Simulation summary

[GGA-PBEsol] Mg3La (space group Pm-3m, #221): density = 3.232 g/cm³, mean distance to the nearest neighbour = 3.376 Å, lattice constant a = 4.775 Å, mean distance from the La site to its 12 nearest neighbours = 3.376 Å